Simulation summary

| formula | symmetry | case | method | remark | result |
|---|---|---|---|---|---|
| Zr-Hg compound ZrHg2 | I4/mmm | (001) facet | r2SCAN meta-GGA | on (001), nearest to Hg | E_a(H2(g) dissociative adsorption, r2SCAN) 1.178 eV |
| InAlBi2 | I-42d | (102) surface | r2SCAN meta-GGA | on (102), next to Al and Bi | E_a(H2(g) dissociative adsorption, r2SCAN) 0.927 eV; r2SCAN dissociative adsorption energy of H2 (adjacent fragments) 0.27 eV; E_TS for H2 dissociation in r2SCAN 0.93 eV |
| chalcopyrite CdSnAs2 | I-42d | (110) surface | r2SCAN meta-GGA | on (110), next to As and Sn | E_a(H2(g) dissociative adsorption, r2SCAN) 0.988 eV; r2SCAN dissociative adsorption energy of H2 (adjacent fragments) -0.34 eV; E_TS for H2 dissociation in r2SCAN 0.99 eV |
| Sc4SnN3 (scandium tin nitride) | P63/mmc | (10-10) facet | r2SCAN meta-GGA | on (10−10), next to Sc and Sn | E_a(H2(g) dissociative adsorption, r2SCAN) 0.19 eV; ΔE‡_diss(H2*, r²SCAN) 0.36 eV; E_TS for H2 dissociation in r2SCAN 0.19 eV |
| Tb-Co-In compound Tb2Co2In | Cmmm | (010) facet | the study of a molecule's splitting in DFT (r²SCAN, on a path from the gas that only a learned potential relaxed) | on the Tb side of (010) | E_a(H2(g) dissociative adsorption, r2SCAN) 0 eV |
| CuGeAsS | Pmn21 | (100) facet | r2SCAN meta-GGA | on (100), nearest to As and Ge | E_a(H2(g) dissociative adsorption, r2SCAN) 0.394 eV; E_TS for H2 dissociation in r2SCAN 0.39 eV |
| NdTiGe (neodymium titanium germanide) | P4/nmm | (001) facet | r2SCAN meta-GGA | on (001), next to Ge and Nd | E_a(H2(g) dissociative adsorption, r2SCAN) 0.252 eV; E_TS for H2 dissociation in r2SCAN 0.25 eV |
| Ce2AlGe6 (cerium aluminum germanide) | C2/m | (001) facet | r2SCAN meta-GGA | on (001), nearest to Ge | E_a(H2(g) dissociative adsorption, r2SCAN) 0.691 eV; E_TS for H2 dissociation in r2SCAN 0.69 eV |
| Ca3GaO (calcium gallium oxide) | Pm-3m | (100) facet | r2SCAN meta-GGA | on the Ca2O side of (100), nearest to Ca | E_a(H2(g) dissociative adsorption, r2SCAN) 0.245 eV; E_TS for H2 dissociation in r2SCAN 0.25 eV |
| Zr5Al2C3 (zirconium aluminum carbide) | R-3m | (0001) facet | r2SCAN meta-GGA | on the Zr side of (0001), nearest to Zr | E_a(H2(g) dissociative adsorption, r2SCAN) 0.123 eV |
| ordered Ga0.5Al0.5Bi | I-42d | (110) facet | r2SCAN meta-GGA | on (110), next to Al and Bi | E_a(H2(g) dissociative adsorption, r2SCAN) 0.93 eV; r2SCAN dissociative adsorption energy of H2 (adjacent fragments) 0.26 eV; E_TS for H2 dissociation in r2SCAN 0.93 eV |
| Sr-Mg-Ag compound SrMg4Ag | Cmcm | (150) facet | r2SCAN meta-GGA | on (150), next to Mg and Sr | E_a(H2(g) dissociative adsorption, r2SCAN) 0.415 eV; ΔE‡_diss(H2*, r²SCAN) 0.49 eV; E_TS for H2 dissociation in r2SCAN 0.42 eV; r2SCAN dissociative adsorption energy of H2 (adjacent fragments) -0.64 eV |
| antiperovskite Sc3InN | Pm-3m | (100) surface | r2SCAN meta-GGA | on the Sc2N side of (100), with the saddle 0.07 eV below the gas | E_a(H2(g) dissociative adsorption, r2SCAN) 0 eV |
| Cs-Hg-Tl compound CsHgTl3 | I4mm | (112) facet | r2SCAN meta-GGA | on the Tl side of (112), next to Cs, Hg and Tl | E_a(H2(g) dissociative adsorption, r2SCAN) 0.915 eV; E_TS for H2 dissociation in r2SCAN 0.92 eV; r2SCAN dissociative adsorption energy of H2 (adjacent fragments) 0.45 eV |
| Mg4Cu | C2/m | (001) surface | r2SCAN meta-GGA | on (001), next to Mg | E_a(H2(g) dissociative adsorption, r2SCAN) 0.888 eV; E_TS for H2 dissociation in r2SCAN 0.89 eV; r2SCAN dissociative adsorption energy of H2 (adjacent fragments) -0.19 eV |
| AgIn2AsTe2 | I-4m2 | (100) facet | r2SCAN meta-GGA | on (100), next to In and Te | E_a(H2(g) dissociative adsorption, r2SCAN) 0.554 eV; E_TS for H2 dissociation in r2SCAN 0.55 eV; r2SCAN dissociative adsorption energy of H2 (adjacent fragments) 0.26 eV |
| Cu3AsTe4 | I-42m | (112) facet | r2SCAN meta-GGA | on the Te side of (112), next to Te | E_a(H2(g) dissociative adsorption, r2SCAN) 0.889 eV; r2SCAN dissociative adsorption energy of H2 (adjacent fragments) 0.19 eV; E_TS for H2 dissociation in r2SCAN 0.89 eV |
| ordered ZnTe0.5Se0.5 | R3m | (11-20) facet | r2SCAN meta-GGA | on (11−20), next to Se and Zn | E_a(H2(g) dissociative adsorption, r2SCAN) 1.113 eV; r2SCAN dissociative adsorption energy of H2 (adjacent fragments) 1.00 eV; E_TS for H2 dissociation in r2SCAN 1.11 eV |
| Ag2GeTe2S | Cmc21 | (100) facet | r2SCAN meta-GGA | on (100), nearest to Ag and Ge | E_a(H2(g) dissociative adsorption, r2SCAN) 1.553 eV |
| Sc3Zr4N8 (scandium zirconium nitride) | P-1 | (-212) facet | r2SCAN meta-GGA | on (−212), next to N and Zr | E_a(H2(g) dissociative adsorption, r2SCAN) 0.288 eV; ΔE‡_diss(H2*, r²SCAN) 0.42 eV; E_TS for H2 dissociation in r2SCAN 0.29 eV; r2SCAN dissociative adsorption energy of H2 (adjacent fragments) -0.25 eV |
| Ce2Ni5C3 (cerium nickel carbide) | P4/mbm | (001) facet | r2SCAN meta-GGA | on the Ni4C3 side of (001), with the saddle 0.16 eV below the gas | E_a(H2(g) dissociative adsorption, r2SCAN) 0 eV |
| La-Y-Mg compound LaYMg4 | F-43m | (111) facet | the study of a molecule's splitting in DFT (r²SCAN, on a path from the gas that only a learned potential relaxed) | on the La side of (111) | E_a(H2(g) dissociative adsorption, r2SCAN) 0 eV |
| chalcopyrite BeSiAs2 | I-42d | (110) surface | r2SCAN meta-GGA | on (110), nearest to As and Si | E_a(H2(g) dissociative adsorption, r2SCAN) 0.44 eV; ΔE‡_diss(H2*, r²SCAN) 0.50 eV; E_TS for H2 dissociation in r2SCAN 0.44 eV |
| Ac-Ir-Zn compound AcIr2Zn4 | P42/mnm | (110) facet | r2SCAN meta-GGA | on (110), nearest to Ir | E_a(H2(g) dissociative adsorption, r2SCAN) 0.057 eV |
| Ba-Zn compound Ba4Zn | I4/mmm | (001) facet | r2SCAN meta-GGA | on the first side of (001), nearest to Ba | E_a(H2(g) dissociative adsorption, r2SCAN) 0.095 eV |
| Cd-Sn-Bi compound CdSnBi2 | I-42d | (110) facet | r2SCAN meta-GGA | on (110), next to Bi and Sn | E_a(H2(g) dissociative adsorption, r2SCAN) 1.12 eV; E_TS for H2 dissociation in r2SCAN 1.12 eV; r2SCAN dissociative adsorption energy of H2 (adjacent fragments) 0.10 eV |
| ErAgSb2 (erbium silver antimonide) | P4/nmm | (102) facet | r2SCAN meta-GGA | on (102), nearest to Er and Sb | E_a(H2(g) dissociative adsorption, r2SCAN) 0.54 eV; ΔE‡_diss(H2*, r²SCAN) 0.73 eV; E_TS for H2 dissociation in r2SCAN 0.54 eV; r2SCAN dissociative adsorption energy of H2 (adjacent fragments) 0.31 eV |
| La4Zn3Bi8 | I-42m | (102) surface | r2SCAN meta-GGA | on (102), next to La and Zn | E_a(H2(g) dissociative adsorption, r2SCAN) 0.498 eV; ΔE‡_diss(H2*, r²SCAN) 0.64 eV; E_TS for H2 dissociation in r2SCAN 0.50 eV; r2SCAN dissociative adsorption energy of H2 (adjacent fragments) -0.31 eV |
| MgHg3Te4 | P-43m | (100) surface | r2SCAN meta-GGA | on (100), nearest to Hg and Te | E_a(H2(g) dissociative adsorption, r2SCAN) 1.584 eV; r2SCAN dissociative adsorption energy of H2 (adjacent fragments) 0.96 eV; E_TS for H2 dissociation in r2SCAN 1.58 eV |
| Cs4Au7Sn2 | R-3m | (0001) surface | r2SCAN meta-GGA | on (0001), next to Au and Sn | E_a(H2(g) dissociative adsorption, r2SCAN) 1.595 eV; r2SCAN dissociative adsorption energy of H2 (adjacent fragments) 0.67 eV; E_TS for H2 dissociation in r2SCAN 1.60 eV |
| Re-Ni compound Re3Ni7 | C2/m | (11-2) facet | r2SCAN meta-GGA | on (11−2), with the saddle 0.51 eV below the gas | E_a(H2(g) dissociative adsorption, r2SCAN) 0 eV |
| Cu-Sn compound Cu3Sn | P63/mmc | (0001) facet | r2SCAN meta-GGA | on (0001), next to Cu | E_a(H2(g) dissociative adsorption, r2SCAN) 0.861 eV; E_TS for H2 dissociation in r2SCAN 0.86 eV |